ScFe5Al7 in Imm2 | r2SCAN meta-GGA | bulk modulus K 128 GPa
MoNiP₈ in P-31c, No. 163 | r2SCAN meta-GGA | bulk modulus K 146 GPa
ScIrZn in Cmcm | r2SCAN meta-GGA | bulk modulus K 143 GPa
La₆Al₂GeS₁₄ in P3, No. 143 | r2SCAN meta-GGA | bulk modulus K 61 GPa